At the GGA-PBEsol level, a neutral vacant Cl site (VCl) in ilmenite-type NaMnCl3 (30-atom cell) shows a mean outward shift of the defect site's first shell of neighbours of 0.298 Å and a largest shift of a host atom of 0.506 Å.